| formula | space group | functional | result |
|---|---|---|---|
| Ti2OsPd | P4/mmm | DFT-PBE | mass density 10.56 g/cm3; energy of cohesion 6.25 eV atom⁻¹; electronic density of states at the Fermi level N(EF) 1.10 per eV per atom |
| Sc2NiSb2 | I-42d | DFT-PBE | mass density 5.91 g/cm3; decomposition energy (negative if stable) 44 meV atom⁻¹; energy of cohesion 4.55 eV atom⁻¹; electronic density of states at the Fermi level N(EF) 0.22 per eV per atom |